{"compound": "Ge4S7Se", "space_group": "R3m", "method": "GGA-PBEsol", "remark": "doubtful: it includes the strain energy of another functional's geometry", "formation energy per atom [eV/atom]": -0.26}
{"compound": "Hf2Zr2SnS10", "space_group": "P-3m1", "method": "GGA-PBEsol", "remark": "doubtful: it includes the strain energy of another functional's geometry", "formation energy per atom [eV/atom]": -1.42}
{"compound": "Cu2InGaO4", "space_group": "P2/m", "method": "r2SCAN meta-GGA", "remark": "doubtful: it includes the strain energy of another functional's geometry", "formation energy per atom [eV/atom]": -1.41}
{"compound": "HfZrSi2O8", "space_group": "P2", "method": "GGA-PBE", "formation energy per atom [eV/atom]": -2.83}
{"compound": "SrCaMn2Bi4", "space_group": "P4mm", "method": "GGA-PBE", "remark": "not the ground state", "formation energy per atom [eV/atom]": -0.26}
{"compound": "HfTi3Se5O3", "space_group": "Pmm2", "method": "SevenNet-l3i5 (machine-learned potential)", "formation energy per atom [eV/atom]": -1.69}
{"compound": "KCrH3", "space_group": "Pm-3m", "method": "GGA-PBEsol", "formation energy per atom [eV/atom]": 0.02}
{"compound": "KY3S3TeSe", "space_group": "P-6", "method": "GGA-PBEsol", "formation energy per atom [eV/atom]": -1.32}